Simulation summary

- ordered HgI0.5Br1.5 in Pmc21, #26: r²SCAN+rVV10 ΔH_f -0.49 eV/atom
- F6LiLuRb2 in Fm-3m, #225: GGA-PBE ΔH_f -3.31 eV/atom
- AlC3V4 MAX phase: r2SCAN meta-GGA ΔH_f -0.61 eV/atom
- BaCdGe in P-6m2, #187: r2SCAN meta-GGA ΔH_f -0.56 eV/atom
- Sr6PtHg3 in Immm: r2SCAN meta-GGA ΔH_f -0.55 eV/atom
- Ba3O13U4 in I4/mmm, #139: r2SCAN meta-GGA ΔH_f -3.40 eV/atom
- gallium(III) phosphate in I-4, #82: r²SCAN0 ΔH_f -2.39 eV/atom [expt.: GaPO4 (trigonal, P3121): formation enthalpy = -1413 kJ/mol, or -2.441 eV/atom]
- Hf2N7Ta6 in Fm-3m, #225: r2SCAN meta-GGA ΔH_f -1.29 eV/atom
- PdTiF6 in R-3: r²SCAN+rVV10 ΔH_f -2.85 eV/atom
- C14 Laves phase Re2Sc: r2SCAN meta-GGA ΔH_f -0.38 eV/atom
- Li10Si2As in P-6m2: GGA-PBE ΔH_f -0.33 eV/atom
- PbSe in P4/nmm: r²SCAN+rVV10 ΔH_f -0.50 eV/atom [expt.: PbSe (Fm-3m): formation enthalpy = -98.5 kJ/mol (298.15 K, mean of electrochemical cell and calorimetry values)]
- MoN in P-6m2, no spin: r2SCAN meta-GGA ΔH_f -0.46 eV/atom [expt.: MoN (phase not stated): formation enthalpy = -0.363 eV/atom]
- Cu2ZnB2S5 in C2: HSE06 hybrid DFT ΔH_f -0.47 eV/atom
- Rb3CuF5 in I4/mcm: r2SCAN meta-GGA ΔH_f -2.50 eV/atom
- lead(II) zirconate in Amm2, #38: r2SCAN meta-GGA ΔH_f -2.70 eV/atom
- C4O3PRb in P1, #1: r²SCAN+rVV10 ΔH_f -1.35 eV/atom
- K4Rb2Te3 in I4/mmm, #139: r2SCAN meta-GGA ΔH_f -1.22 eV/atom
- Zr2ON2 in Fddd: r2SCAN meta-GGA ΔH_f -2.22 eV/atom
- LiBa2AgP2 in P-6m2: HSE06 hybrid DFT ΔH_f -0.95 eV/atom
- Cu4Ni3O7 in P1, #1: r2SCAN meta-GGA ΔH_f -0.90 eV/atom
- CuPSiZr in P4/nmm, #129: r²SCAN+rVV10 ΔH_f -0.81 eV/atom
- Li2Mn2OS2 in Cmce, #64: r2SCAN meta-GGA ΔH_f -1.44 eV/atom
- F6GePb in Fm-3m, #225: r2SCAN meta-GGA ΔH_f -2.64 eV/atom